Computed values

When hcp Ru (112̄4)[11̄00] symmetric tilt grain boundary containing Sn (one impurity atom per 0.65 nm²) is calculated with r2SCAN (remark: only its sign was checked against measurements; the host has moments that may be an artifact), the solute-induced change in the work of separation per solute atom in the Rice-Wang model, lowest-energy site on either fracture surface (negative = embrittling) is -2.03 eV and the solute-induced change in work of separation, with the solute at its most stable site on either fracture surface is -0.50 J/m^2. We ran r2SCAN on Co at the coincidence interface of Rh(111) with N-terminated WC-type TaN(0001) (one solute atom per 1.00 nm², matched at 16:13 surface cells, rotated by 13.9°, TaN strained by 1.5% and 1.5%) (remark: this method missed its lab check; an idealized interface, with no sites tried inside the TaN; the host has moments that may be an artifact; the fracture surfaces are metastable) and found that its change in ideal work of separation per segregant atom, Rice-Wang thermodynamic model, segregant on the Rh fracture surface (negative if embrittling) is 0.17 eV and its areal change in interface separation energy caused by the solute, solute left on the Rh surface is 0.03 J/m^2. When P substituting for Ir at the Σ3 (111)[1-10] symmetric tilt grain boundary in CsCl-type IrAl (one solute atom per 0.62 nm²) is calculated with r2SCAN (remark: not checked against measurements; the fracture surfaces are metastable; the host has moments that may be an artifact), the Rice-Wang embrittlement energy per solute atom, signed negative for embrittlers and positive for cohesion enhancers, solute not redistributed after cleavage is -1.96 eV and the change in work of separation per area, solute retained at the site exposed by cleavage is -0.51 J/m^2. We ran PBEsol on MnP-type NiSi with Al substituted on Ni sites at the (111) twin boundary (one impurity atom per 1.14 nm²) (remark: not checked against measurements; the cut leaves faces that lie above the crystal's plain ones) and found that its solute-induced change in the work of separation per solute atom in the Rice-Wang model, lowest-energy site on either fracture surface (negative = embrittling) is -1.01 eV. We ran rev-vdW-DF2 on Zn at the coherent Cu(111)/bilayer h-BN interface (1 solute per 0.66 nm², 1:1 surface unit cell match, twist angle 0°, BN strain 0.7% and 0.7%) (remark: the same calculation in r2SCAN missed its lab check; an idealized interface, with no sites tried inside the BN; includes a transfer of charge that parted faces wouldn't have) and found that its effect of solute on work of separation, per solute atom, Rice-Wang (positive = cohesion-enhancing, negative = embrittling), BN-side fracture surface carrying the solute is 1.43 eV. When Pd at the Σ27 (115) symmetric tilt grain boundary (tilt axis [11̄0]) in fcc Cu (one impurity atom per 1.00 nm²) is calculated with r2SCAN (remark: only its sign was checked against measurements), the solute-induced change in the work of separation per solute atom in the Rice-Wang model, lowest-energy site on either fracture surface (negative = embrittling) is 0.09 eV and the solute-induced change in work of separation, with the solute at its most stable site on either fracture surface is 0.01 J/m^2. When In at the coincidence interface of Rh(111) with β-Si3N4(0001) (one solute atom per 1.56 nm², matched at 25:3 surface cells, rotated by 30°, Si3N4 strained by 2% and 2%) is calculated with r2SCAN (remark: this method missed its lab check; an idealized interface, with no sites tried inside the Si3N4; the host has moments that may be an artifact; may not be fully relaxed; the fracture surfaces are metastable; includes a transfer of charge that parted faces wouldn't have), the effect of solute on work of separation, per solute atom, Rice-Wang (positive = cohesion-enhancing, negative = embrittling), Si₃N₄-side fracture surface carrying the solute is 0.83 eV and the change in ideal work of separation per unit area on solute segregation, solute remaining on the Si₃N₄ surface is 0.09 J/m^2. When P substituting for Si at the coincidence interface of C54 TiSi2(001) with Ta-terminated WC-type TaN(0001) (one solute atom per 1.38 nm², matched at 7:19 surface cells, rotated by 4.2°, TaN strained by -1.2% and -1.8%, with a the shortest axis and c the longest) is calculated with RPBE (remark: the same calculation in r2SCAN missed its lab check; an idealized interface, with no sites tried inside the TaN; the conductor would break within itself first), the effect of solute on work of separation, per solute atom, Rice-Wang (positive = cohesion-enhancing, negative = embrittling), TiSi₂-side fracture surface carrying the solute is 0.09 eV.